Calculated properties

formula & space group & case & method & remark & result \\
\hline
rutile SnO2 & P42/mnm & Al on Sn's site, charge +1, spin 1, about C1 symmetry & PBEsol on HSE06 geometries & not a gapped ground state in this method & net spin on all the Al atoms -0.01 electrons; net spin on all the O atoms 2.06 electrons; net spin on all the Sn atoms -0.05 electrons \\
gas-phase reaction Co(tmeda)Cl2 → Co(CH3N(CH2)CH2CH2N(CH3)CH3)Cl + HCl & - & tmeda: tetramethylethylenediamine & r2SCAN-D4//PBE0-D3(BJ) & not checked against measurements; a ground state's spin is unsure & reaction enthalpy at 298 K 251.1 kJ/mol \\
the gas-phase dissociation GeCl3(NHMe) → GeCl2(NHMe) + Cl & - & - & r2SCAN-D4//ωB97X-D3(BJ) & not checked against measurements & bond dissociation energy at 0 K 3.69 eV \\
tetragonal (P42/nmc) Hf0.5Zr0.5O2 with Si on 18.8% of the cation sites & - & stress-free, one quasi-random Hf13Zr13Si6O64 cell & DFT (PBEsol) & not checked against measurements; the tetragonal cell is distorted, and is tetragonal only on average & shortest edge of the pseudocubic cell 4.971 Å; middle edge of the pseudocubic cell 5.010 Å; longest edge of the pseudocubic cell 5.227 Å \\